Task: estimate the scalar-relativistic CCSD(T) result for an isolated neutral Na–Cd atom pair (lowest-energy state found, classical scattering from the repulsive branch, as a function of c.m. collision energy) (remark: not checked against measurements).
Answer: MTCS at 100 eV 3.60 Å², MTCS at 300 eV 2.12 Å², MTCS at 1000 eV 1.03 Å² and MTCS at 3000 eV 0.490 Å²

Q: What does PBE0-D3(BJ)//ωB97X-D3(BJ) give for the gas-phase ion-pair formation e⁻ + InMe(AsH3) → In(AsH3)⁺ + CH3⁻ + e⁻ (remark: not checked against measurements)?
A: The Eth (thermochemical, 0 K) is 7.52 eV.

Task: estimate the DFT-LDA result for Ga-doped rutile TiO2 with 2 Ga replacing Ti and 1 O vacancy per 8 formula units (lowest-energy config. found, (101) film strained to match RuO2, s.g. P1, ideal rutile axes, monodomain, 0 K, const. strain) (remark: the same calculation in r2SCAN+rVV10 missed its lab check; for one orientation of the dopants; r2SCAN+rVV10 missed a lab check of how strain shifts anatase's soft mode; undoped rutile TiO2 comes out much too soft).
Answer: induced OOP polarization at 1 MV/cm (dielectrically softer sense) 6.89 μC cm⁻² and energy-storage density W at 1 MV/cm normal to the film in the softer sense 3.45 J/cm³

Q: What does rev-vdW-DF2 give for the surface reaction Mo(NH2)Br4(ads) → MoBr4(ads) + NH2(ads) on Mo/N-terminated β-Mo2N(001)?
A: The Mo-N bond length in the transition state (breaking bond) is 2.50 Å, the absolute value of the transition-state imaginary frequency, frozen slab is 184 cm⁻¹, the q_ads(TS), net Bader charge is -1.34 e and the zero-point energy correction to the forward activation energy is -0.03 eV.

Task: estimate the ωB97M-V with measured sublimation enthalpies and rev-vdW-DF2's formation energy of the solid result for the reaction 4 Al(CH3)3(g) + 1/2 [ScI3]2(g) → Al3Sc(s) + AlI3(g) + 6 C2H6(g) (remark: this method missed its lab check).
Answer: reaction enthalpy at 298 K -2.55 eV

Task: estimate the r2SCAN + a Boltzmann size-effect model result for Os2Al3 (I4/mmm) ((111) top surface, current along [1-10], single crystal with fully diffuse surfaces) (remark: not checked against measurements; its bulk resistivity comes from a calculation that missed its lab check).
Answer: resistivity of a 5 nm wide square wire at 295 K 32.8 μΩ·cm, resistivity of a 10 nm wide square wire at 295 K 21.4 μΩ·cm and resistivity of a 20 nm wide square wire at 295 K 15.6 μΩ·cm

Task: estimate the r2SCAN on HSE06 geometries result for a vacancy on the oxygen sublattice in ferroelectric orthorhombic HfO2 (charge +1, spin 1/2, on the O site with 3 Hf at a mean 2.10 Å, about C1 symmetry, nucleus: Hf with 7 O at 2.04 to 2.26 Å, 6.47 Å from the atom with the most spin) (remark: the electron may be partly the host's own).
Answer: local spin population from Voronoi analysis 0.005 electrons

Q: What does a collision-limit estimate on ωB97M(2)//PBE0-D3(BJ) give for the gas-phase reaction AsCl2(OMe) → AsCl2 + OMe (remark: not checked against measurements)?
A: The maximum possible log10 k∞ at 200 °C, k∞ in s⁻¹ is -16.1, the maximum possible log10 k∞ at 300 °C, k∞ in s⁻¹ is -10.0 and the maximum possible log10 k∞ at 400 °C, k∞ in s⁻¹ is -5.8.